Computed values

When the reaction Rh(Me-amd)(CO)2* → Rh(Me-amd)(CO)* + CO* on Rh(111) precovered with 5.1 C2H5 per nm² (1.57 nm² cell, Me-amd: N,N'-dimethylacetamidinate) is calculated with harmonic transition-state theory on optB88-vdW//rev-vdW-DF2 (remark: the same calculation in rev-vdW-DF2 missed its lab check on clean surfaces' barriers; a ligand is bound by another atom than usual; may be too fast, as any rise to the separated fragments isn't counted), the log10 of the forward rate constant in s⁻¹ at 200 °C is 12.4, the log10 of the forward rate constant in s⁻¹ at 300 °C is 12.6 and the log10 of the forward rate constant in s⁻¹ at 400 °C is 12.7.

We ran harmonic transition-state theory on r2SCAN+rVV10//rev-vdW-DF2 on the elementary step NH3* → NH2* + H* on CH2CHCH2-covered Ir(111) with 2.9 preadsorbed CH2CHCH2 per nm² (1.03 nm² cell) (remark: the same calculation in rev-vdW-DF2 missed its lab check on clean surfaces' barriers) and found that its log10 of the forward rate constant in s⁻¹ at 200 °C is 2.0, its log10 of the forward rate constant in s⁻¹ at 300 °C is 3.8, its log10 of the forward rate constant in s⁻¹ at 400 °C is 5.1, its log10 k_b (s⁻¹ per site, unit coverages) at 300 °C is 3.0 and its log₁₀ of the reaction probability per gas-surface collision at 300 °C, without blocking by the layer is -4.4.